Y6ScAlN8 in P2/m by r2SCAN-L → onset of strong absorption (10 per μm) 1.469 eV, reflectance at 589 nm 28.13 %, refractive index at 589 nm 2.972, extinction coefficient at 589 nm 0.874, refractive index at 193 nm 2.508, extinction coefficient at 193 nm 1.416
Rb3CrO8 in I-42m, no. 121 by r²SCAN → computed band gap 2.36 eV